Within ωB97M-V//ωB97X-D3(BJ), the electron-induced heterolysis WF$_{2}$(OH) → WF$_{2}$⁺ + OH⁻ in the gas phase (remark: not checked against measurements; a ground state's spin is unsure) is found to have a thermochemical threshold energy at 0 K of 11.22 eV.
the process SnCl$_{4}$(g) + e⁻ → SnCl$_{3}$(g) + Cl⁺(g) + 2e⁻ was studied in r2SCAN-D4//ωB97X-D3(BJ) (remark: not checked against measurements), where its thermochemical threshold energy at 0 K equals 16.49 eV.
Within PBE0-D3(BJ)//ωB97X-D3(BJ), the process e⁻ + PH(SiH$_{3}$) → PH⁻ + SiH$_{3}$ (DEA, gas phase) (remark: not checked against measurements) is found to have a thermochemical threshold energy at 0 K of 1.86 eV.
Within B2GP-PLYP-D3(BJ)//ωB97X-D3(BJ), the gas-phase dissociative electron attachment e⁻ + Mo(PhEt)(CO)2 → Mo(CO)2⁻ + PhEt (PhEt: ethylbenzene) (remark: not checked against measurements) is found to have a thermochemical threshold energy at 0 K of 2.08 eV.
Within PBE0-D3(BJ)//ωB97X-D3(BJ), dissociative ionization of gas-phase SeBr$_{4}$ by electron impact to give SeBr$_{3}$⁺ + Br + 2e⁻ (remark: not checked against measurements) is found to have a thermochemical threshold energy at 0 K of 9.21 eV.
Within PBE0-D3(BJ)//ωB97X-D3(BJ), the gas-phase dissociative electron attachment e⁻ + GaCl3(NCMe) → GaCl2(NCMe) + Cl⁻ (NCMe: acetonitrile) (remark: not checked against measurements) is found to have a thermochemical threshold energy at 0 K of 0.85 eV.
Within ωB97M-V//ωB97X-D3(BJ), the gas-phase dissociative ionization e⁻ + AlMe(OH) → Al(OH) + CH3⁺ + 2 e⁻ (remark: not checked against measurements) is found to have a thermochemical threshold energy at 0 K of 11.00 eV.
Within B2GP-PLYP-D3(BJ)//ωB97X-D3(BJ), the gas-phase dissociative electron attachment e⁻ + SnCl2(OEt) → SnCl2⁻ + OEt (remark: not checked against measurements; a structure keeps a stray imaginary mode) is found to have a thermochemical threshold energy at 0 K of -0.25 eV.
the gas-phase dissociative electron attachment e⁻ + AlCl3(C2H4) → AlCl3⁻ + C2H4 was studied in CCSD(T)//ωB97X-D3(BJ) (remark: not checked against measurements), where its thermochemical threshold energy at 0 K equals -0.82 eV.
Within CCSD(T)//ωB97X-D3(BJ), the gas-phase dissociative electron attachment e⁻ + AsH(OH) → AsH⁻ + OH (remark: not checked against measurements) is found to have a thermochemical threshold energy at 0 K of 2.21 eV.
Within r2SCAN-D4//ωB97X-D3(BJ), the gas-phase electron-impact dissociative ionization GeCl$_{3}$(O$_{2}$CH) + e⁻ → O$_{2}$CH⁺ (rearranged) + GeCl$_{3}$ + 2e⁻ (remark: not checked against measurements) is found to have a thermochemical threshold energy at 0 K of 11.21 eV.
Within PBE0-D3(BJ)//ωB97X-D3(BJ), electron-attachment-induced dissociation of gaseous ZrS into Zr⁻ and a neutral sulfur atom (remark: not checked against measurements; a ground state's spin is unsure; an atom's spin-orbit lowering may be too small) is found to have a thermochemical threshold energy at 0 K of 5.17 eV.
the gas-phase dissociative ionization e⁻ + Ru(allyl)Br(CO)3 → Ru(allyl)(CO)3 + Br⁺ + 2 e⁻ was studied in ωB97M-V//ωB97X-D3(BJ) (remark: not checked against measurements), where its thermochemical threshold energy at 0 K equals 14.67 eV.
the gas-phase dissociative ionization e⁻ + 1-C6H12 → CH3CH2CHCH2CHCH2 + H⁺ + 2 e⁻ (parent molecule: 1-hexene) was studied in PBE0-D3(BJ)//ωB97X-D3(BJ), where its thermochemical threshold energy at 0 K equals 17.67 eV.
neutral loss of CO on electron ionization of gaseous IrH(CO)$_{2}$ (products: IrH(CO)⁺ + CO + 2 e⁻) was studied in B2GP-PLYP-D3(BJ)//ωB97X-D3(BJ) (remark: not checked against measurements), where its thermochemical threshold energy at 0 K equals 10.61 eV.
Within CCSD(T)//ωB97X-D3(BJ), the gas-phase dissociative ionization e⁻ + ZrEtCl2 → ZrEtCl + Cl⁺ + 2 e⁻ (remark: not checked against measurements; a ground state's spin is unsure) is found to have a thermochemical threshold energy at 0 K of 18.30 eV.
the gas-phase dissociative ionization e⁻ + MoCpMe(CO)3 → MoCp(CO)3 + CH3⁺ + 2 e⁻ was studied in PBE0-D3(BJ)//ωB97X-D3(BJ) (remark: not checked against measurements), where its thermochemical threshold energy at 0 K equals 11.85 eV.
Within B2GP-PLYP-D3(BJ)//ωB97X-D3(BJ), H⁻ production by DEA to gas-phase MnH$_{2}$ with MnH as the neutral fragment (remark: not checked against measurements; a ground state's spin is unsure) is found to have a thermochemical threshold energy at 0 K of 2.41 eV.
the gas-phase electron-impact dissociative ionization GaH(PH$_{3}$) + e⁻ → PH$_{3}$⁺ + GaH + 2e⁻ was studied in r2SCAN-D4//ωB97X-D3(BJ) (remark: not checked against measurements), where its thermochemical threshold energy at 0 K equals 10.00 eV.
dissociative electron attachment to gas-phase TaH$_{2}$F yielding TaH$_{2}$⁻ + F was studied in CCSD(T)//ωB97X-D3(BJ) (remark: not checked against measurements; a ground state's spin is unsure), where its thermochemical threshold energy at 0 K equals 5.85 eV.
the gas-phase dissociative ionization e⁻ + MoCpBr → MoBr⁺ + Cp + 2 e⁻ was studied in CCSD(T)//ωB97X-D3(BJ) (remark: not checked against measurements), where its thermochemical threshold energy at 0 K equals 12.09 eV.
the gas-phase ion-pair formation e⁻ + VO → V⁺ + O⁻ + e⁻ was studied in ωB97M-V//ωB97X-D3(BJ) (remark: not checked against measurements; unsure, as CCSD(T) disagrees), where its thermochemical threshold energy at 0 K equals 11.21 eV.
Within r2SCAN-D4//ωB97X-D3(BJ), the gas-phase dissociative electron attachment e⁻ + Cu(acac)(NCMe) → Cu(NCMe) + acac⁻ (NCMe: acetonitrile, acac: acetylacetonato) (remark: not checked against measurements) is found to have a thermochemical threshold energy at 0 K of 1.57 eV.
Within r2SCAN-D4//ωB97X-D3(BJ), the gas-phase electron-impact dissociative ionization e + Mo(CO)2(PF3) → Mo(CO)2⁺ + PF3 + 2e (remark: not checked against measurements) is found to have a thermochemical threshold energy at 0 K of 9.85 eV.
Within ωB97M-V//ωB97X-D3(BJ), the gas-phase dissociative ionization e⁻ + Mo(PF3)2 → Mo(PF3)⁺ + PF3 + 2 e⁻ (remark: not checked against measurements; a ground state's spin is unsure) is found to have a thermochemical threshold energy at 0 K of 7.52 eV.
the gas-phase dissociative electron attachment e⁻ + AlH2Et → AlHEt⁻ + H was studied in r2SCAN-D4//ωB97X-D3(BJ) (remark: not checked against measurements), where its thermochemical threshold energy at 0 K equals 2.57 eV.
the gas-phase ion-pair dissociation e⁻ + CBr$_{2}$I → CBr$_{2}$⁺ + I⁻ + e⁻ was studied in B2GP-PLYP-D3(BJ)//ωB97X-D3(BJ) (remark: not checked against measurements), where its thermochemical threshold energy at 0 K equals 7.55 eV.
the gas-phase ion-pair formation e⁻ + InH(OMe) → InH⁺ + OCH3⁻ + e⁻ was studied in B2GP-PLYP-D3(BJ)//ωB97X-D3(BJ) (remark: not checked against measurements), where its thermochemical threshold energy at 0 K equals 8.28 eV.
Within ωB97M-V//ωB97X-D3(BJ), the gas-phase ion-pair dissociation e⁻ + CHCl → CH⁺ + Cl⁻ + e⁻ (remark: not checked against measurements; a ground state's spin is unsure) is found to have a thermochemical threshold energy at 0 K of 11.18 eV.
the gas-phase electron-impact dissociative ionization Os(OH) + e⁻ → OH⁺ + Os + 2e⁻ was studied in r2SCAN-D4//ωB97X-D3(BJ) (remark: not checked against measurements; includes a large, rough spin-orbit shift), where its thermochemical threshold energy at 0 K equals 17.00 eV.
Within PBE0-D3(BJ)//ωB97X-D3(BJ), dissociative ionization of gas-phase GaH$_{2}$Br by electron impact to give GaHBr⁺ + H + 2e⁻ (remark: not checked against measurements) is found to have a thermochemical threshold energy at 0 K of 10.57 eV.
Within r2SCAN-D4//ωB97X-D3(BJ), the gas-phase dissociative ionization e⁻ + GaBr2I → GaBr2⁺ + I + 2 e⁻ (remark: not checked against measurements) is found to have a thermochemical threshold energy at 0 K of 10.75 eV.